Relaxed structures from a DFT study of these cases:
- a regular Si-Si bond with added 2 Cl near the interface of nitrided SiO2 on Si(001)
- a regular Si-Si bond near the interface of nitrided SiO2 on Si(001)

They can include metastable forms and reference structures, such as a clean host or a free molecule. Learned potentials proposed many of the starting structures, and made any amorphous part.

A periodic cell (Cl2H5N9O79Si169, charge +1, net moment 1 μB), relaxed in HSE06:
264
Lattice="12.1738 0 0 0 12.1738 0 0.1774 0.0424 29.7856" pbc="T T T"
O 0.74 5.751 0.159
O 4.869 9.827 0.196
O 7.213 2.581 0.337
Si 1.603 0.285 0.384
Si 10.695 11.725 0.358
Si 8.759 3.04 0.576
Si 4.029 5.37 0.568
Si 10.771 7.872 0.622
Si 6.361 10.355 0.631
Si 5.778 1.901 0.675
O 1.295 3.401 0.67
Si 3.42 9.263 0.738
Si 8.499 6.981 0.755
Si 0.076 6.327 1.578
Si 9.793 1.256 1.753
Si 1.413 2.197 1.767
Si 10.945 9.871 1.821
Si 4.858 3.653 1.909
Si 8.618 4.95 1.907
Si 3.761 7.276 1.889
Si 7.354 8.633 1.914
Si 6.102 0.027 2.016
Si 2.418 10.925 1.971
Si 11.647 1.831 3.112
Si 10.57 5.423 3.099
Si 1.846 6.742 3.133
Si 8.03 0.601 3.222
Si 6.741 4.306 3.201
Si 5.566 7.9 3.246
Si 9.172 9.271 3.25
Si 3.088 2.957 3.257
Si 0.6 10.288 3.251
Si 4.238 11.627 3.302
Si 9.867 7.311 4.44
Si 0.045 0.013 4.527
Si 7.388 2.459 4.53
Si 11.07 3.634 4.53
Si 2.442 4.87 4.486
Si 6.157 6.087 4.598
Si 1.26 8.492 4.586
Si 4.905 9.744 4.561
Si 3.711 1.233 4.686
Si 8.586 11.013 4.658
Si 1.848 0.61 5.942
Si 5.587 1.841 5.938
Si 9.218 3.061 5.881
Si 0.68 4.259 5.912
Si 4.282 5.472 5.875
Si 8.04 6.698 5.854
Si 11.612 7.898 5.911
Si 3.099 9.116 5.918
Si 6.731 10.36 5.926
Si 10.441 11.596 5.949
Si 8.614 4.886 7.248
Si 7.386 8.51 7.226
Si 9.82 1.25 7.27
Si 1.284 2.452 7.287
Si 4.931 3.669 7.258
Si 0.061 6.082 7.266
Si 3.705 7.285 7.265
Si 11.035 9.736 7.266
Si 2.495 10.949 7.259
Si 6.157 12.179 7.288
Si 8.002 0.605 8.613
Si 11.635 1.851 8.634
Si 3.123 3.046 8.635
Si 6.765 4.286 8.597
Si 10.423 5.488 8.626
Si 1.887 6.679 8.632
Si 5.556 7.899 8.592
Si 9.194 9.124 8.597
Si 0.696 10.327 8.616
Si 4.32 11.563 8.615
Si 7.389 2.444 9.935
Si 0.092 12.168 9.94
Si 3.728 1.209 9.975
Si 11.048 3.68 9.983
Si 2.525 4.87 10.009
Si 6.151 6.096 9.979
Si 9.799 7.314 9.975
Si 1.296 8.511 9.983
Si 4.933 9.726 9.953
Si 8.591 10.936 9.954
Si 1.905 0.577 11.322
Si 5.577 1.824 11.292
Si 9.207 3.074 11.292
Si 7.972 6.696 11.333
Si 11.629 7.934 11.32
Si 3.127 9.096 11.342
Si 6.755 10.338 11.307
Si 10.446 11.527 11.263
Si 0.7 4.245 11.359
Si 4.343 5.518 11.382
Si 9.868 1.209 12.539
Si 5.011 3.652 12.648
Si 1.342 2.394 12.697
Si 8.596 4.87 12.687
Si 0.093 6.115 12.652
Si 7.317 8.51 12.678
Si 11.019 9.753 12.695
Si 2.484 10.909 12.68
Si 6.153 12.17 12.654
Si 3.737 7.341 12.8
Si 8.068 0.652 13.876
Si 11.649 1.678 13.975
Si 3.224 3.017 13.99
Si 10.457 5.484 13.98
Si 9.144 9.145 13.98
Si 4.311 11.527 14.002
Si 6.787 4.271 14.079
Si 1.85 6.699 14.096
Si 0.673 10.291 14.09
Si 5.581 7.954 14.188
Si 11.212 3.604 15.194
Si 3.799 1.184 15.343
Si 7.458 2.385 15.313
Si 2.599 4.83 15.314
Si 9.745 7.312 15.315
Si 8.453 11.012 15.268
Si 6.189 6.042 15.513
Si 1.2 8.489 15.543
Si 4.946 9.857 15.535
Si 12.241 12.093 15.473
Si 5.803 1.274 16.588
Si 0.952 3.833 16.598
H 10.87 9.582 16.581
Si 10.323 11.208 16.622
Si 1.895 0.856 16.69
Si 4.185 5.815 16.734
Si 6.581 11.189 16.701
Si 9.155 3.062 16.847
Si 7.926 7.009 16.761
Si 11.366 8.072 16.818
Si 3.17 8.877 16.796
O 3.698 7.348 17
O 7.219 8.51 17.033
O 1.446 2.363 17.151
Cl 10.024 4.965 17.168
Cl 10.605 1.78 17.663
H 5.601 1.843 17.946
O 0.755 4.806 17.884
O 2.265 12.114 17.994
O 8.203 3.274 18.162
O 4.188 5.17 18.234
N 9.912 11.078 18.287
N 2.949 9.472 18.429
O 0.354 10.412 18.443
N 7.127 10.786 18.365
Si 6.956 9.084 18.542
Si 1.907 10.772 18.829
O 5.47 8.716 18.994
Si 8.304 6.668 19.081
Si 8.433 11.601 19.121
Si 11.092 7.464 19.296
Si 11.176 10.5 19.335
O 8.158 1.026 19.351
Si 0.771 5.175 19.454
O 7.123 5.666 19.532
O 7.975 8.242 19.495
Si 8.106 2.637 19.638
O 0.35 6.748 19.585
Si 3.991 8.727 19.61
Si 3.727 5.594 19.741
N 9.853 6.258 19.763
O 3.602 7.195 19.935
O 2.256 4.968 20.051
O 6.68 3.148 20.237
O 11.769 4.326 20.175
N 10.943 8.969 20.158
O 1.936 11.034 20.419
O 11.27 11.699 20.422
O 8.725 11.081 20.63
Si 6.446 4.708 20.652
Si 10.282 4.777 20.692
O 4.858 4.988 20.725
N 9.277 3.29 20.778
O 3.991 9.61 20.968
Si 10.018 11.649 21.462
Si 2.881 10.575 21.655
Si 10.694 8.984 21.895
O 7.286 5.09 21.983
O 9.721 0.881 22.081
O 10.488 5.289 22.227
Si 9.245 2.394 22.313
O 9.388 8.168 22.348
O 3.461 11.926 22.312
O 10.447 10.488 22.468
O 12.004 8.457 22.675
O 2.115 9.708 22.764
O 5.823 0.488 23.116
O 7.799 2.254 23.061
O 10.36 2.973 23.307
Si 10.969 4.446 23.529
O 5.397 5.537 23.51
Si 6.989 5.686 23.452
Si 4.284 0.292 23.584
O 0.399 4.395 23.623
O 7.354 7.253 23.626
Si 0.932 9.112 23.669
Si 8.674 8.18 23.815
Si 6.953 1.232 24.014
O 2.853 5.253 24.044
O 3.82 1.739 24.18
O 8.347 9.68 24.344
O 7.915 0.103 24.6
O 7.748 4.803 24.576
O 1.43 7.927 24.64
O 0.358 10.288 24.597
Si 1.533 4.63 24.74
Si 4.326 5.427 24.681
H 9.573 7.539 24.766
O 4.129 11.358 24.752
O 10.333 5.009 24.894
O 10.273 11.445 25.11
Si 8.713 11.019 25.192
O 6.146 1.954 25.254
Si 4.588 2.444 25.454
O 4.617 4.063 25.5
O 1.856 3.294 25.577
O 4.499 6.768 25.561
Si 8.948 4.642 25.659
Si 11.645 10.924 25.773
O 1.028 5.647 25.864
O 5.337 9.371 25.925
Si 0.874 7.222 25.988
O 11.481 7.462 26.245
Si 4.33 10.63 26.165
O 9.028 3.15 26.277
Si 5.248 7.849 26.507
O 0.331 12.062 26.517
O 2.956 9.975 26.737
O 8.35 10.784 26.742
O 6.726 7.352 26.846
N 3.748 2.04 26.92
O 8.72 5.665 26.863
O 11.242 9.888 26.936
Si 2.27 2.932 27.102
O 1.687 7.745 27.266
O 9.199 8.203 27.295
O 4.814 11.739 27.257
Si 10.796 8.411 27.352
O 10.784 1.504 27.498
Si 8.141 7.006 27.519
Si 9.38 2.277 27.605
Si 12.224 0.853 27.788
H 7.257 1.356 27.809
O 1.136 2.024 27.763
O 4.281 7.945 27.803
Si 2.85 8.716 27.761
N 8.221 1.061 27.879
Si 4.19 0.84 28.064
O 2.326 4.242 28.074
Si 8.433 11.565 28.156
O 11.334 8.087 28.825
O 9.525 3.317 28.856
O 9.851 11.344 28.929
O 2.935 0.415 28.994
O 5.335 1.468 29.022
O 7.947 6.768 29.089
O 7.293 10.863 29.059
H 5.111 5.615 29.194
O 2.553 9.174 29.266
N 0.2 0.114 29.368
Si 2.085 4.689 29.629

A periodic cell (Cl2H5N9O79Si169), relaxed in HSE06:
264
Lattice="12.1738 0 0 0 12.1738 0 0.1774 0.0424 29.7856" pbc="T T T"
O 0.742 5.754 0.161
O 4.881 9.83 0.194
O 7.215 2.589 0.343
Si 1.616 0.293 0.386
Si 10.702 11.733 0.355
Si 8.761 3.05 0.585
Si 4.031 5.378 0.577
Si 10.774 7.879 0.62
Si 6.371 10.362 0.634
Si 5.781 1.908 0.683
O 1.297 3.402 0.667
Si 3.432 9.269 0.738
Si 8.5 6.992 0.754
Si 0.076 6.333 1.58
Si 9.794 1.261 1.755
Si 1.417 2.203 1.771
Si 10.946 9.878 1.822
Si 4.859 3.659 1.917
Si 8.615 4.961 1.911
Si 3.763 7.284 1.895
Si 7.357 8.639 1.921
Si 6.104 0.031 2.02
Si 2.424 10.928 1.971
Si 11.647 1.836 3.114
Si 10.568 5.432 3.104
Si 1.845 6.749 3.137
Si 8.031 0.606 3.228
Si 6.741 4.314 3.209
Si 3.088 2.963 3.263
Si 5.566 7.907 3.255
Si 9.175 9.278 3.257
Si 0.602 10.295 3.252
Si 4.24 11.632 3.308
Si 9.868 7.318 4.449
Si 0.041 0.018 4.532
Si 7.385 2.464 4.537
Si 11.066 3.64 4.532
Si 2.438 4.876 4.491
Si 6.155 6.093 4.608
Si 1.258 8.499 4.591
Si 4.903 9.749 4.572
Si 3.706 1.236 4.693
Si 8.583 11.019 4.668
Si 1.841 0.616 5.949
Si 5.582 1.845 5.945
Si 9.214 3.065 5.888
Si 0.675 4.265 5.916
Si 4.277 5.474 5.882
Si 8.039 6.705 5.864
Si 11.613 7.904 5.921
Si 3.094 9.122 5.927
Si 6.727 10.367 5.94
Si 10.438 11.601 5.959
Si 7.384 8.515 7.24
Si 6.146 0.012 7.303
Si 9.814 1.256 7.281
Si 1.275 2.458 7.295
Si 4.921 3.67 7.268
Si 8.608 4.89 7.255
Si 0.058 6.084 7.275
Si 3.698 7.287 7.271
Si 11.032 9.74 7.278
Si 2.481 10.954 7.269
Si 7.994 0.611 8.625
Si 11.628 1.859 8.646
Si 3.11 3.05 8.648
Si 6.756 4.287 8.603
Si 10.417 5.491 8.633
Si 1.885 6.678 8.644
Si 5.55 7.897 8.598
Si 9.193 9.127 8.613
Si 0.687 10.332 8.635
Si 4.3 11.576 8.627
Si 7.379 2.449 9.948
Si 4.911 9.726 9.946
Si 3.701 1.217 9.999
Si 11.04 3.688 9.997
Si 2.52 4.872 10.03
Si 6.143 6.092 9.989
Si 9.79 7.309 9.99
Si 1.283 8.506 9.994
Si 8.592 10.944 9.968
Si 0.082 12.178 9.956
Si 5.56 1.83 11.301
Si 9.198 3.082 11.306
Si 7.962 6.68 11.348
Si 11.618 7.926 11.337
Si 3.116 9.089 11.347
Si 6.736 10.334 11.285
Si 10.44 11.552 11.289
Si 1.877 0.59 11.36
Si 0.69 4.255 11.377
Si 4.345 5.51 11.406
Si 9.866 1.24 12.576
Si 6.145 12.16 12.632
Si 1.297 2.412 12.736
Si 5.022 3.647 12.688
Si 8.596 4.864 12.722
Si 12.248 6.114 12.686
Si 7.277 8.504 12.655
Si 11.006 9.754 12.693
Si 2.46 10.894 12.686
Si 3.721 7.334 12.815
Si 8.034 0.664 13.864
Si 9.085 9.19 13.928
Si 3.207 3.022 13.999
Si 10.443 5.501 14.03
Si 4.313 11.5 13.974
Si 11.602 1.782 14.056
Si 6.809 4.235 14.14
Si 1.839 6.701 14.124
Si 0.652 10.282 14.105
Si 5.569 7.935 14.197
Si 8.457 11.039 15.235
Si 3.801 1.157 15.299
Si 2.581 4.826 15.344
Si 9.698 7.394 15.257
Si 7.477 2.331 15.396
Si 11.146 3.688 15.397
Si 12.206 12.116 15.432
Si 6.18 6.027 15.54
Si 4.936 9.844 15.532
Si 1.157 8.473 15.584
H 10.91 9.667 16.402
Si 1.91 0.773 16.619
Si 5.766 1.255 16.586
Si 10.371 11.101 16.554
Si 9.372 2.931 16.722
Si 1.013 3.78 16.695
Si 7.941 7.012 16.733
Si 6.582 11.199 16.658
Si 4.176 5.795 16.769
Si 11.318 7.896 16.844
Si 3.163 8.856 16.806
O 3.716 7.339 17.017
O 7.241 8.515 17.023
O 1.523 2.278 17.09
Cl 11.093 5.712 17.138
Cl 10.768 1.673 17.695
O 2.306 12.048 17.929
H 5.552 1.797 17.954
O 8.721 3.578 18.103
O 1.154 4.546 18.12
N 9.945 11.054 18.24
O 4.167 5.175 18.283
N 7.178 10.846 18.311
N 2.988 9.447 18.449
O 0.387 10.38 18.426
Si 7.035 9.143 18.518
Si 1.933 10.746 18.809
O 5.557 8.809 19.023
Si 8.498 11.695 19.012
O 8.267 1.163 19.111
Si 8.384 6.719 19.056
Si 11.144 7.493 19.28
Si 11.197 10.49 19.295
O 8.088 8.309 19.44
Si 8.325 2.769 19.476
O 7.14 5.819 19.548
O 0.417 6.767 19.54
Si 0.891 5.194 19.558
Si 4.074 8.765 19.623
Si 3.798 5.622 19.809
N 9.899 6.286 19.778
O 6.851 3.256 19.979
O 3.766 7.227 19.986
N 10.985 8.987 20.17
O 11.848 4.397 20.267
O 2.335 5.104 20.286
O 1.96 11.055 20.395
O 11.301 11.703 20.376
Si 6.537 4.739 20.581
O 8.716 11.261 20.564
Si 10.342 4.84 20.714
O 4.948 4.947 20.727
N 9.366 3.337 20.767
O 4.031 9.659 20.979
Si 10.044 11.709 21.402
Si 2.891 10.602 21.638
Si 10.693 9.025 21.88
O 7.341 5.032 21.961
O 9.829 0.942 22.058
Si 9.279 2.429 22.283
O 10.495 5.346 22.265
O 9.39 8.198 22.331
O 3.443 11.957 22.316
O 10.402 10.533 22.424
O 11.981 8.505 22.703
O 2.118 9.729 22.743
O 7.818 2.236 23.004
O 5.822 0.5 23.097
O 10.336 3.024 23.333
Si 7.028 5.658 23.415
Si 10.977 4.483 23.548
O 5.436 5.509 23.488
Si 4.285 0.315 23.574
O 0.41 4.411 23.633
O 7.379 7.229 23.592
Si 0.94 9.147 23.661
Si 8.684 8.177 23.794
Si 6.97 1.236 23.977
O 2.883 5.253 24.028
O 3.834 1.763 24.177
O 8.343 9.668 24.351
O 7.918 0.099 24.574
O 7.785 4.792 24.556
O 1.441 7.961 24.633
O 0.386 10.33 24.597
Si 1.559 4.646 24.731
Si 4.36 5.429 24.656
H 9.585 7.536 24.744
O 4.137 11.386 24.75
O 10.364 5.033 24.932
O 10.274 11.441 25.106
O 6.171 1.969 25.223
Si 8.713 11.017 25.179
Si 4.615 2.459 25.445
O 4.641 4.079 25.502
O 4.531 6.783 25.52
O 1.876 3.312 25.576
Si 8.966 4.65 25.66
Si 11.651 10.937 25.769
O 1.074 5.673 25.854
O 5.344 9.39 25.909
Si 0.891 7.244 25.976
O 11.495 7.462 26.242
Si 4.341 10.651 26.157
O 9.041 3.159 26.284
Si 5.26 7.865 26.481
O 0.326 12.078 26.521
O 2.969 9.997 26.735
O 8.349 10.8 26.735
O 6.737 7.379 26.836
N 3.771 2.054 26.915
O 8.705 5.667 26.864
O 11.259 9.889 26.927
Si 2.29 2.943 27.098
O 1.69 7.774 27.26
O 9.213 8.207 27.284
Si 10.81 8.414 27.345
O 4.83 11.752 27.257
O 10.797 1.529 27.515
Si 8.146 7.019 27.513
Si 9.389 2.291 27.614
Si 12.234 0.869 27.793
H 7.268 1.366 27.817
O 1.157 2.03 27.755
O 4.287 7.949 27.774
Si 2.863 8.733 27.751
N 8.232 1.071 27.886
Si 4.204 0.853 28.062
O 2.339 4.248 28.078
Si 8.443 11.572 28.152
O 11.338 8.094 28.822
O 9.524 3.333 28.864
O 9.866 11.352 28.917
O 2.947 0.428 28.993
O 5.345 1.478 29.024
O 7.949 6.789 29.084
O 7.309 10.868 29.063
H 5.112 5.627 29.201
O 2.572 9.181 29.26
N 0.21 0.125 29.37
Si 2.09 4.694 29.633

A periodic cell (Cl2H5N9O79Si169), relaxed in HSE06:
264
Lattice="12.1738 0 0 0 12.1738 0 0.1774 0.0424 29.7856" pbc="T T T"
O 0.741 5.752 0.162
O 4.87 9.829 0.202
O 7.213 2.595 0.338
Si 1.61 0.284 0.392
Si 10.706 11.716 0.364
Si 8.763 3.041 0.584
Si 4.025 5.378 0.577
Si 10.772 7.882 0.618
Si 6.364 10.347 0.644
Si 5.785 1.904 0.685
O 1.283 3.398 0.667
Si 8.5 6.988 0.746
Si 3.423 9.26 0.743
Si 0.076 6.343 1.577
Si 9.793 1.257 1.754
Si 1.409 2.203 1.773
Si 10.948 9.875 1.834
Si 4.859 3.662 1.913
Si 8.621 4.963 1.904
Si 3.762 7.283 1.903
Si 7.357 8.634 1.925
Si 6.109 0.031 2.021
Si 2.419 10.926 1.974
Si 11.639 1.852 3.114
Si 10.566 5.452 3.102
Si 1.838 6.768 3.138
Si 8.029 0.621 3.23
Si 6.74 4.333 3.203
Si 3.082 2.98 3.258
Si 5.564 7.924 3.26
Si 9.168 9.293 3.261
Si 0.598 10.311 3.263
Si 4.236 11.648 3.304
Si 0.034 0.042 4.534
Si 7.384 2.488 4.531
Si 11.064 3.664 4.528
Si 2.436 4.898 4.486
Si 9.869 7.34 4.451
Si 6.161 6.117 4.606
Si 1.259 8.521 4.598
Si 4.904 9.775 4.573
Si 3.703 1.258 4.686
Si 8.582 11.04 4.671
Si 1.831 0.656 5.943
Si 5.576 1.881 5.935
Si 9.21 3.103 5.883
Si 0.67 4.302 5.91
Si 4.277 5.515 5.871
Si 8.04 6.742 5.867
Si 11.609 7.941 5.926
Si 3.092 9.16 5.929
Si 6.723 10.405 5.944
Si 10.431 11.637 5.965
Si 4.924 3.717 7.249
Si 7.39 8.559 7.243
Si 6.143 0.06 7.302
Si 9.809 1.302 7.28
Si 1.27 2.503 7.288
Si 8.612 4.93 7.255
Si 0.06 6.124 7.274
Si 3.704 7.327 7.267
Si 11.03 9.782 7.285
Si 2.471 11 7.261
Si 7.986 0.674 8.629
Si 11.62 1.919 8.643
Si 3.109 3.123 8.622
Si 6.754 4.332 8.592
Si 10.418 5.544 8.635
Si 1.885 6.737 8.639
Si 5.554 7.944 8.594
Si 9.19 9.188 8.627
Si 0.681 10.391 8.64
Si 4.283 11.64 8.612
Si 4.902 9.79 9.915
Si 0.076 0.074 9.956
Si 3.703 1.307 9.968
Si 7.379 2.516 9.96
Si 11.04 3.75 10.004
Si 2.524 4.936 10.021
Si 6.147 6.133 9.98
Si 9.791 7.364 9.993
Si 1.283 8.564 9.992
Si 8.591 11.02 9.977
Si 1.88 0.716 11.324
Si 5.545 1.903 11.297
Si 9.198 3.162 11.323
Si 7.961 6.724 11.341
Si 11.614 8.003 11.339
Si 3.123 9.159 11.33
Si 6.708 10.418 11.257
Si 10.437 11.65 11.308
Si 0.695 4.338 11.375
Si 4.348 5.568 11.399
Si 6.137 0.066 12.626
Si 9.873 1.345 12.618
Si 7.233 8.566 12.584
Si 2.506 11.029 12.597
Si 1.297 2.514 12.748
Si 5.011 3.711 12.699
Si 0.077 6.193 12.69
Si 11.001 9.841 12.688
Si 8.603 4.936 12.762
Si 3.724 7.395 12.799
Si 9.018 9.249 13.848
Si 8.021 0.735 13.866
Si 3.2 3.099 14.031
Si 0.709 10.497 13.987
Si 4.313 11.579 13.975
Si 11.605 1.96 14.107
Si 10.457 5.614 14.07
Si 1.839 6.802 14.114
Si 6.804 4.271 14.152
Si 5.578 7.978 14.174
Si 9.698 7.517 15.218
Si 8.452 11.085 15.191
Si 3.797 1.221 15.332
Si 12.195 0.077 15.414
Si 7.474 2.375 15.43
Si 2.548 4.914 15.369
Si 1.252 8.719 15.428
Si 11.106 3.854 15.511
Si 6.191 6.071 15.533
Si 4.959 9.887 15.501
Si 11.24 8.908 16.246
Si 10.403 11.08 16.439
Si 1.888 0.859 16.645
Si 5.778 1.256 16.611
Si 7.989 7.001 16.733
Si 6.603 11.184 16.654
Si 9.357 2.971 16.795
Si 0.992 3.886 16.771
Si 4.169 5.855 16.772
Si 3.198 8.937 16.792
O 3.685 7.396 17
O 1.507 2.374 17.122
O 7.223 8.459 17.05
Cl 11.265 6.439 17.556
Cl 10.772 1.713 17.719
H 11.02 8.805 17.713
O 2.271 12.106 17.945
H 5.561 1.785 17.983
O 8.692 3.548 18.198
O 1.045 4.625 18.21
N 9.957 11.016 18.156
O 4.131 5.203 18.276
N 7.171 10.774 18.303
N 3.032 9.498 18.443
O 0.439 10.334 18.43
Si 7.027 9.071 18.546
Si 1.949 10.779 18.816
Si 8.515 11.62 18.959
O 8.246 1.083 19.091
Si 8.359 6.602 19.08
O 5.557 8.718 19.073
Si 11.178 10.307 19.182
Si 8.287 2.664 19.525
O 7.073 5.728 19.496
Si 11.131 7.128 19.541
O 8.078 8.201 19.456
Si 4.054 8.732 19.628
Si 0.88 5.023 19.753
Si 3.772 5.585 19.822
N 9.797 6.067 19.934
O 6.817 3.171 20.024
O 0.391 6.568 20.033
O 3.662 7.196 19.981
N 10.947 8.771 20.087
O 2.377 4.925 20.347
O 11.289 11.471 20.335
O 11.814 4.163 20.354
O 1.984 11.073 20.402
O 8.706 11.154 20.506
Si 6.511 4.673 20.578
O 4.933 4.922 20.731
N 9.334 3.151 20.838
Si 10.297 4.622 20.812
O 4.023 9.621 20.987
Si 10.039 11.55 21.353
Si 2.896 10.583 21.641
Si 10.699 8.884 21.835
O 7.344 4.987 21.935
O 9.85 0.763 22.064
Si 9.311 2.243 22.34
O 10.471 5.163 22.342
O 9.434 8.031 22.342
O 3.441 11.934 22.331
O 10.356 10.371 22.381
O 12.024 8.438 22.642
O 2.123 9.706 22.742
O 5.812 0.453 23.113
O 7.861 2.106 23.076
O 10.399 2.832 23.371
Si 7.045 5.589 23.403
O 5.454 5.436 23.49
Si 4.276 0.285 23.592
O 0.434 4.301 23.648
Si 10.999 4.308 23.608
O 7.388 7.158 23.599
Si 0.939 9.106 23.636
Si 8.722 8.061 23.805
Si 6.961 1.139 24.026
O 2.904 5.196 24.025
O 3.836 1.737 24.192
O 8.408 9.553 24.373
O 7.817 4.718 24.529
O 1.435 7.932 24.626
O 0.357 10.288 24.557
O 7.855 12.133 24.617
Si 1.583 4.589 24.733
Si 4.378 5.38 24.658
H 9.603 7.394 24.756
O 4.122 11.36 24.77
O 10.395 4.866 24.991
O 10.264 11.409 25.091
Si 8.723 10.92 25.197
O 6.169 1.898 25.259
Si 4.62 2.419 25.467
O 4.665 4.039 25.521
O 4.543 6.746 25.506
O 1.902 3.269 25.592
Si 8.955 4.564 25.674
Si 11.646 10.9 25.746
O 1.09 5.634 25.834
O 5.344 9.358 25.91
Si 0.9 7.203 25.968
O 11.505 7.404 26.248
Si 4.339 10.617 26.17
O 8.977 3.077 26.304
Si 5.263 7.829 26.474
O 0.322 12.034 26.511
O 2.968 9.961 26.743
O 6.74 7.342 26.829
O 8.384 10.716 26.759
N 3.776 2.019 26.935
O 8.686 5.607 26.855
O 11.255 9.842 26.893
Si 2.295 2.906 27.116
O 1.7 7.729 27.253
O 9.224 8.142 27.267
Si 10.816 8.371 27.335
O 4.829 11.713 27.275
O 10.79 1.478 27.505
Si 8.147 6.969 27.504
Si 9.376 2.228 27.629
Si 12.232 0.827 27.784
O 1.15 1.993 27.752
O 4.291 7.91 27.768
Si 2.866 8.692 27.754
N 8.23 1.004 27.913
H 7.264 1.294 27.85
Si 4.21 0.819 28.078
O 2.336 4.218 28.087
Si 8.454 11.508 28.167
O 11.343 8.093 28.821
O 9.532 3.289 28.86
O 9.876 11.301 28.935
O 2.949 0.41 29.006
O 5.354 1.45 29.032
O 7.952 6.761 29.079
O 7.309 10.814 29.067
H 5.099 5.629 29.198
O 2.573 9.144 29.261
N 0.211 0.1 29.369
Si 2.084 4.687 29.636
